According to PBEsol, the point defect Pb_Sb in trigonal SbTe₂ [P3̄m1] (sublattice concentration 1/9) has a lattice parameter along the a axis of 4.365 Å, a cell parameter along the c axis of 5.611 Å, an average distance from the dopant site to its 6 nearest neighbors of 3.154 Å and a ΔV_atom/V_atom of 0.622 %. According to PBEsol, the point defect As_Ge (3-fold site) in trigonal Ge₂SiC [P3m1] (sublattice concentration 1/18) has a lattice parameter along the a axis of 3.555 Å, a cell parameter along the c axis of 5.962 Å, an average distance from the dopant site to its 3 nearest neighbors of 2.363 Å and a ΔV_atom/V_atom of 0.897 %. According to PBE+D3(BJ), the point defect Cl_Se (site 1 of 2) in monoclinic Sn₄S₃Se₂Te₃ [Pm] (sublattice concentration 1/4) has a lattice parameter along the a axis of 6.704 Å, a length of lattice vector b of 3.898 Å, a cell parameter along the c axis of 12.27 Å, an average distance from the dopant site to its 3 nearest neighbors of 2.837 Å and a ΔV_atom/V_atom of 0.760 %. According to PBE, Pb substituting for Al (12-fold site) in IrCuAl2 [Cmme] (1 in 16) has a lattice parameter along the a axis of 5.203 Å, a length of lattice vector b of 8.174 Å, a cell parameter along the c axis of 5.281 Å, an average distance from the dopant site to its 12 nearest neighbors of 2.828 Å and a ΔV_atom/V_atom of 2.980 %. According to PBE, monoclinic Ta₃Ge₂Si₄ [C2] has a lattice parameter along the a axis of 4.874 Å, a length of lattice vector b of 8.442 Å and a cell parameter along the c axis of 6.664 Å. According to PBEsol, tetragonal CeLaSb₂Te₂ [P4mm] has a lattice parameter along the a axis of 4.339 Å and a cell parameter along the c axis of 9.253 Å. At the PBEsol level, the point defect Cl_O (next to 3 Al and 1 Mg) in cubic MgZnAl₄O₈ [F4̄3m] (sublattice concentration 1/16) shows a lattice parameter along the a axis of 8.262 Å, an average distance from the dopant site to its 4 nearest neighbors of 2.377 Å and a ΔV_atom/V_atom of 6.037 %. According to PBEsol, cubic MoCo₂ [Fd3̄m] has a lattice parameter along the a axis of 6.527 Å. At the PBEsol level, the point defect Sn_Al (next to 9 Al and 3 Co) in trigonal CoAl [P3̄m1] (8.33% Sn doping) shows a lattice parameter along the a axis of 2.679 Å, a cell parameter along the c axis of 12.66 Å, an average distance from the dopant site to its 12 nearest neighbors of 2.744 Å and a ΔV_atom/V_atom of 3.031 %. According to PBEsol, tetragonal Cs₂SnBr₂I₄ [I4/mmm] has a lattice parameter along the a axis of 8.061 Å, a cell parameter along the c axis of 11.26 Å, a ρ of 4.776 g/cm³, a ⟨dNN⟩ of 3.043 Å and an average Br nearest-neighbor distance of 2.649 Å. According to PBE+D3(BJ), 1T-TaS₂ [P3̄m1] has a lattice parameter along the a axis of 3.327 Å, a cell parameter along the c axis of 5.782 Å, a ρ of 7.341 g/cm³, a ⟨dNN⟩ of 2.466 Å and an average interlayer distance d of 5.782 Å. In experiments on it, a = 3.346, c = 5.859 Å (1T) and the density is 7.1 g/cm³ (1s, pycnometry). According to r2SCAN, the point defect P_B in hexagonal YRu₃B₂ [P6/mmm] (8.33% P doping) has a lattice parameter along the a axis of 5.508 Å, a cell parameter along the c axis of 3.040 Å, an average distance from the dopant site to its 6 nearest neighbors of 2.280 Å and a ΔV_atom/V_atom of 1.643 %. According to r2SCAN, the point defect Ge_Al (site 2 of 2) in rhombohedral Al₄C₃ [R3̄m] (sublattice concentration 1/16) has a lattice parameter along the a axis of 3.356 Å, a cell parameter along the c axis of 24.87 Å, an average distance from the dopant site to its 4 nearest neighbors of 2.137 Å and a ΔV_atom/V_atom of 1.101 %. At the r2SCAN level, the point defect Al_Ga (site 3 of 5) in trigonal InGa₅P₆ [P3m1] (sublattice concentration 1/15) shows a lattice parameter along the a axis of 3.893 Å, a cell parameter along the c axis of 19.33 Å, an average distance from the dopant site to its 4 nearest neighbors of 2.372 Å and a ΔV_atom/V_atom of 0.094 %. According to PBE, the point defect P_Ge (site 3 of 3) in trigonal SnSi₅Ge₆ [P31m] (sublattice concentration 1/18) has a lattice parameter along the a axis of 6.963 Å, a cell parameter along the c axis of 6.558 Å, an average distance from the dopant site to its 4 nearest neighbors of 2.458 Å and a ΔV_atom/V_atom of -0.365 %. At the r2SCAN level, the point defect As_Ge (site 4 of 4) in monoclinic Si₃CGe₂ [Cm] (12.5% As doping) shows a lattice parameter along the a axis of 13.55 Å, a length of lattice vector b of 3.662 Å, a cell parameter along the c axis of 8.542 Å, an average distance from the dopant site to its 4 nearest neighbors of 2.394 Å and a ΔV_atom/V_atom of 0.258 %.